DFT (PBEsol) predicts that the band of the antisymmetric N-C stretch of CH3 bonded to N (mixed with the rock of CH3 bonded to C; rock of CH3 bonded to N; one mode per cell) at the reacting site after the step O-H* + Mo(NtBu)2(NMe2)2 → O-Mo(NtBu)2(NMe2)* + HNMe2 on α-cristobalite SiO2(101) with a single-silanol density of 4.9 nm⁻² (in-plane cell area of 1.6 nm²) (remark: the product may have lower forms) has an average bond length for the stretching mode of 1.449 Å.
r2SCAN+rVV10 gives the band of the Mo-O stretch of O bonded to Mo and Si (mixed with the Si-O stretch of O bonded to Mo and Si; motion of the slab's own bonds; one mode per cell) at the reacting site after the step O-H* + MoO2Cl2 → O-MoO2Cl* + HCl on fully passivated Si(100)-2×1 with one OH on each dimer atom along one side of the row and one H on each along the other (in-plane cell area of 1.2 nm²) (remark: the product may have lower forms) an average bond length for the stretching mode of 1.862 Å, a Cartesian force constant of the bonded pair projected onto the bond axis of 21.8 eV/Å² and a portion of the band attributable to the stated motion of 35 %.